* tetragonal Hf$_{4}$CN (space group I4$_{1}$md), phosphorus-for-nitrogen substitution (PN), 1 in every 6 substituted: rev-vdW-DF2 electronic DOS in a window of about ±0.4 eV centered on the Fermi energy 0.448 states/eV per atom
* Cd7ZnSeTe7 (space group Cm), Sb substituting for Te (site 3 of 7), 1 in 21: r²SCAN+D3(BJ) (remark: doubtful: it includes the strain energy of another functional's geometry) substitution energy 1.77 eV
* ordered Zr$_{0.5}$Ti$_{0.5}$SeTe, two-dimensional structure: GGA-PBEsol electronic DOS in a window of about ±0.4 eV centered on the Fermi energy 0.400 states/eV per atom
* monoclinic Ge$_{2}$SbS$_{3}$ (space group P2$_{1}$/m): r²SCAN+rVV10 unit-cell edge length a 7.526 Å, unit cell dimension b 3.563 Å, lattice constant c 10.54 Å, D$_{calc}$ 4.267 g/cc, average nearest-neighbor distance ⟨d$_{NN}$⟩ 2.404 Å, angle between the a and c axes of the conventional cell 90.71 degrees
* orthorhombic MnFePd$_{2}$Ni$_{4}$ (space group Pmm2), neutral nickel vacancy (VNi) (site 1 of 4), 32 atoms per supercell: r²SCAN average outward displacement of the defect's nearest neighbors -0.016 Å, max. displacement of host atoms 0.120 Å
* hexagonal vanadium diselenide (VSe$_{2}$) (space group P$\bar{6}$m2): HSE06+D3 net magnetization 0.33 μ_B/atom
* 1T-PtS2 (space group P-3m1), Nb substituting for Pt, 1 in 9: SevenNet-l3i5 (machine-learned potential) (remark: doubtful: it includes the strain energy of another functional's geometry) substitution energy -1.62 eV
* HgO (space group C2/c), Zn substituting for Hg, 1 in 18: HSE06+D3(BJ) calculated max. energy gap near E$_{F}$ 2.455 eV, calculated ε(lowest unoccupied) − ε(highest occupied) 2.455 eV; vs measured: undoped HgO (Pnma): band gap 2.2 eV